First-principles data

| compound | space group | theory | result |
|---|---|---|---|
| Sr$_2$CuZn intermetallic | R3m, no. 160 | DFT (LDA) | calculated bandgap energy 0.00 eV |
| cesium potassium sulfide (CsKS) | R-3m, no. 166 | mBEEF | E$_{form}$ -1.21 eV atom⁻¹ |
| CaNiAg intermetallic | Imma, no. 74 | PBEsol+DMFT | long-time d-shell moment in the paramagnet (maximum over sites) 0.107 Bohr magnetons; largest instantaneous d-shell magnetic moment 0.940 Bohr magnetons; quasiparticle mass enhancement factor m*/m$_b$ 1.296 |
| Ba2HgO2Cl2 | C2/m | DFT-PBEsol | E$_{form}$ -2.15 eV atom⁻¹ |